Within PET-OMAD-S (machine-learned potential), the (001) surface of BaCa2Sn (Cmcm) (18.0 Å thick) is found to have a surface energy of 0.48 J/m2.
Within PBEsol, the (11-20) surface of Cs2LiIrBr6 (P-3m1) (14.9 Å film) is found to have a surface energy of 0.15 J/m2.
Within WC, the (010) surface of Fe3CoNi6 (P21/m) (4.0 Å thick) (remark: doubtful: it includes the strain energy of another functional's geometry) is found to have a surface energy of 2.70 J/m2.
The (100) surface of Nb2Fe (I4/mcm) (6.0 Å film) was studied in PET-OMat-S (machine-learned potential), where its surface energy equals 2.35 J/m2.